K4Np3Te8V (R-3m) was studied in r2SCAN+rVV10, where its calculated band gap with SOC equals 0.00 eV.
Within r2SCAN, Sn-119 Moessbauer spectrometry of Bi2Rh7SnTe2 (C2/m) is found to have an isomer shift (IS) at the Sn site relative to CaSnO3 or SnO2 of 1.32 mm/s, a quadrupole splitting ΔEQ of Sn of 0.26 mm/s, a Vzz(Sn) of -3.05 ×10²¹ V/m² and a Sn-site field-gradient asymmetry parameter of 0.21.
C15H10F2O (P-1) was studied in HSE06, where its calculated band gap equals 2.8 eV.
Within r2SCAN, Al2Cu3PdZr2 (P3m1) is found to have a ΔEf of -0.5 eV per atom.
Within r2SCAN+U, Li2NiO4Si (Pc) is found to have a NN Si–O separation of 1.63 Å, a NN Li–O separation of 1.90 Å and a NN Ni–O separation of 1.95 Å.
Within r2SCAN, RbNa2BiF6 (R3) is found to have an in-plane (ab) electron effective mass of 1.3 m0 and an electron mass parallel to the c-axis of 0.62 m0.
Within r2SCAN, AuMg2PtSc2Zn2 (P-4m2) is found to have an average interband ε₂ between 800 and 2500 nm of 37.
AsO3Y (R-3) was studied in r2SCAN+rVV10, where its m*_DOS (electrons) equals 4.4 m0, its Nc at 300 K equals 2.3e+20 cm^-3, its splitting between the lowest and second-lowest conduction bands equals 0.21 eV, its hole effective mass mh* equals 7.2 m0, its mdh* equals 18 m0 and its hole effective density of states (Nv) at 300 K equals 1.9e+21 cm^-3.
Within r2SCAN, La3Ni2Sn4 (C2/m) is found to have an ε2 at 0.5 eV excluding the intraband (Drude) term of 39, an ε2 at 0.75 eV excluding the intraband (Drude) term of 33, an ε2 at 1 eV excluding the intraband (Drude) term of 28, an ε2 at 1.25 eV excluding the intraband (Drude) term of 21, an ε2 at 1.5 eV excluding the intraband (Drude) term of 16 and an ε2 at 2 eV excluding the intraband (Drude) term of 14.
C12H20N2O2 (P-1) was studied in r2SCAN+rVV10, where its ΔEf equals -0.2 eV per atom.
HfPSbTi (P-3m1) was studied in r2SCAN, where its NN Ti–P separation equals 2.48 Å, its NN Hf–P separation equals 2.56 Å and its NN Ti–Sb separation equals 2.82 Å.
AsFrLi2 (Pmmn) was studied in r2SCAN+rVV10, where its splitting of the top two valence bands equals 0.12 eV.
Within r2SCAN, Ca2Ag3Zn5 (P-4m2) is found to have a ⟨V_Bader⟩(Ca) of 14.6 Å^3, a ⟨V_Bader⟩(Ag) of 24.4 Å^3 and a ⟨V_Bader⟩(Zn) of 18.9 Å^3.
Within r2SCAN+rVV10, Br2I4Pb3 (R-3m) is found to have an average Bader charge of Pb of 1.06 e, an average Bader charge of I of -0.49 e and an average Bader charge of Br of -0.61 e.
Within r2SCAN, F12NaRb2Sc3 (R-3m) is found to have an ab-plane hole mass of 18 m0 and a c-axis hole effective mass of 3.7 m0.
CaPt2Sr2 (Immm) was studied in r2SCAN, where its real part of the dielectric function at 633 nm equals -3.1 and its ε″(633 nm) equals 10.
TmPaGe2O8 (I-4m2) was studied in r2SCAN, where its me* equals 35.00 m0.
CdCsDySe3 (Cmcm) was studied in r2SCAN+rVV10 shifted to the HSE06 gap, where its n∞ equals 2.32, its ε_inf equals 5.36, its RI at 589 nm equals 2.46, its long-wavelength Δn equals 0.125, its birefringence value (Δn) at λ = 589 nm equals 0.162 and its reciprocal dispersive power equals 12.
Ni3Pt2 (P21/m) was studied in r2SCAN, where its nearest-neighbour Ni–Ni distance equals 2.42 Å, its NN Ni–Pt separation equals 2.53 Å and its nearest-neighbour Pt–Pt distance equals 2.62 Å.
Within r2SCAN, MnCrVO4 (Imma) is found to have a mean local plus induced spin moment per Mn atom of 4.83 μ_B, a mean local plus induced spin moment per Cr atom of 2.9 μ_B and a mean local plus induced spin moment per V atom of 1.9 μ_B.
Within HSE06, C14H10BrF3O4 (P-1) is found to have a calculated minimum vertical gap between the valence and conduction bands of 3.57 eV and a calculated band gap with SOC of 3.56 eV.
C32H28Co3N6O10 (P-1) was studied in r2SCAN+rVV10, where its hole effective density of states (Nv) at 300 K equals 8.9e+20 cm^-3, its spacing between the uppermost valence band and the next one of like spin equals 0.21 eV and its energy spacing ΔE between the α- and β-spin valence-band tops equals 0.24 eV.
Bi4NiPt (P2/m) was studied in r2SCAN+rVV10, where its D(EF) equals 0.48 per eV per atom.
AuCa5Ga4 (P4/mmm) was studied in r2SCAN, where its ΔEf equals -0.5 eV per atom.